According to GGA-PBEsol, Ag₈Li (P-3m1) (uniaxial strain ε = -2.25% along [0001]) (remark: doubtful) has a strain energy of 3.555 meV per atom. According to PET-OMat-S (machine-learned potential), CdZn6Se7 (R3m) (+0.75% biaxial strain in the (0001) plane) has a strain energy of 0.918 meV per atom and a mean in-plane stress σ_∥ (positive = tensile) of 0.792 GPa.